The (100) surface of Mg4MnSTe4 (I-4) (9.8 Å film) was studied in DFT-PBEsol, where its CBM depth below vacuum equals 4.17 eV.

Cd substituting for Al in RuCuAl2 (Fm-3m) (1 in 16) was studied in DFT-HSE06, where its substitution energy E_sub equals 1.74 eV.

Within DFT (LDA), a (010) slab of PbSSnTe (P21/m) (4.3 Å thick film) is found to have a CBM depth below vacuum of 3.81 eV.

Within DFT-HSE06, PtNi5Al6 (P4/mmm) is found to have a N(E) within ~0.4 eV of E_F of 0.292 states/eV per atom.

A neutral Ti monovacancy (V_Ti) (next to 1 Pd, 4 Rh and 9 Ti) in PdRhTi4 (P4/mmm) (54-atom cell, chemical potentials of the pure elements) was studied in DFT-HSE06 (remark: doubtful: it includes the strain energy of another functional's geometry), where its defect formation enthalpy ΔH_f equals 3.95 eV.

Within MS-B86bl, a two-dimensional crystal of HfPtS4 (C2/m) (layer count 1) is found to have a CBM depth below vacuum of 4.53 eV.

CaFe4Si4Zr (P4/mmm) was studied in HSE12s, where its N(E) within ~0.4 eV of E_F equals 0.337 states/eV per atom and its spin polarization near the Fermi level equals -22.17 %.

A (010) slab of In2MgRh3 (Cmmm) (6.7 Å thick film) was studied in v2-sregTM, where its electron work function equals 4.53 eV.

Al3Cu3Ni (R3m) was studied in DFT-HSE06, where its calculated E_g equals 0.00 eV.

A sheet of AgNCO (P21/m) (3 layers) was studied in GAM, where its hole effective mass (harmonic mean over directions) equals 1.717 m0.

Within r2SCAN+rVV10, a (100) slab of CuHf2In (I4/mmm) (11.0 Å thick film) is found to have an electron work function of 4.17 eV.

Within DFT-HSE06, fergusonite LuNbO4 (C2/c) is found to have a calculated E_g of 5.30 eV.

Within DFT-PBEsol, a substitutional P impurity at the C site (P_C) (next to 6 Ta) in C2N3Nb3Ta2 (P3m1) (substituted fraction x = 1/8) is found to have a substitution energy E_sub of 0.58 eV.

RuO2 (C2/m) was studied in BEEF-vdW, where its N(E) within ~0.4 eV of E_F equals 0.665 states/eV per atom.

A two-dimensional crystal of GaInSSe2 (R3m) (3-layer-thick film) was studied in PET-OMat-S+D3(BJ) (machine-learned potential), where its energy of cleavage equals 0.43 J m⁻².

Within DFT-PBEsol, In substituting for Rh in La2IrRhP2O2 (P-4m2) (1 in 4) is found to have a N(E) within ~0.4 eV of E_F of 0.410 states/eV per atom.

Within DFT (LDA), Ta4Se5S3 (Cm) is found to have a N(E) within ~0.4 eV of E_F of 0.482 states/eV per atom.

Within SevenNet-l3i5 (machine-learned potential), B2La4NO4 (Cm) is found to have an average volume per atom of 14.6 Å3/atom.

Within r2SCAN+SOC, AuIn3Mg12 (P4/mmm) is found to have a N(E) within ~0.4 eV of E_F of 0.400 states/eV per atom.

AlHf3N2 (P63/mmc) was studied in rMS-RPBEl, where its N(E) within ~0.4 eV of E_F equals 0.355 states/eV per atom.

A substitutional Cu impurity at the Pt site (Cu_Pt) in AgLaPt4 (F-43m) (substituted fraction x = 1/16) was studied in DFT-PBEsol, where its N(E) within ~0.4 eV of E_F equals 0.578 states/eV per atom.

α-AgAlO2 was studied in DFT-PBEsol, where its E_onset (α = 10 μm⁻¹) equals 2.852 eV, its optical reflectance for 589 nm light equals 21.67 %, its refractive index at 589 nm equals 2.742, its optical extinction coefficient at a wavelength of 589 nm equals 0.000, its refractive index at 193 nm equals 0.910 and its optical extinction coefficient at a wavelength of 193 nm equals 0.859.

Neutral interstitial Ge (Ge_i) in AuCaGeLa (F-43m) (32-site supercell) was studied in DFT-r2SCAN, where its maximum host-atom displacement equals 0.970 angstrom.

A substitutional Sr impurity at the Ti site (Sr_Ti) (12-fold site) in Se4Ti5 (I4/m) (substituted fraction x = 1/15) was studied in r2SCAN+D3(BJ), where its N(E) within ~0.4 eV of E_F equals 0.779 states/eV per atom.

Within DFT-r2SCAN, the (11-20) surface of CePdSb (P63/mmc) (9.1 Å film) is found to have a net spin moment of 0.33 μ_B/atom.

Neutral interstitial O (O_i) in OZr2 (P-3m1) (27-site supercell) was studied in DFT-PBEsol, where its N(E) within ~0.4 eV of E_F equals 0.403 states/eV per atom.

Within SevenNet-l3i5 (machine-learned potential), a substitutional Sb impurity at the Sn site (Sb_Sn) (site 2 of 2) in ordered Sn0.5Ge0.5O2 (Pmmm) (substituted fraction x = 1/6) is found to have a substitution energy E_sub of 0.96 eV.

A (110) slab of CoFeNi4Pt4 (P4mm) (7.5 Å thick film) was studied in DFT-r2SCAN, where its mean distance to the closest neighbouring atom equals 2.516 angstrom, its film thickness measured between the outermost atomic centers equals 5.886 angstrom and its min. internuclear distance equals 2.339 angstrom.

A substitutional Nb impurity at the Ti site (Nb_Ti) in AlCoMoTi (F-43m) (x_Nb = 12.5%) was studied in DFT (LDA), where its N(E) within ~0.4 eV of E_F equals 1.449 states/eV per atom, its spin polarization near the Fermi level equals 1.43 %, its cell spin magnetic moment equals 10.31 μ_B and its maximum local spin moment equals 0.672 μ_B.

Within DFT-r2SCAN, Sn substituting for Bi in Li2YBiTe4 (P2/m) (1 in 4) is found to have a cell length a of 7.519 angstrom, a unit-cell edge length b of 4.361 angstrom, a unit-cell parameter c of 7.595 angstrom, an average nearest-neighbor distance at the 6-coordinate dopant site of 3.086 angstrom and a relative variation of the volume per atom of -0.888 %.

The (100) surface of RbNaZnS2 (C2/c) (10.1 Å film) was studied in DFT-r2SCAN, where its calculated minimum direct band gap equals 2.050 eV.

Mn substituting for Cu in TaCuAl6 (P4/mmm) (1 in 4) was studied in DFT-r2SCAN, where its substitution energy E_sub equals -1.00 eV.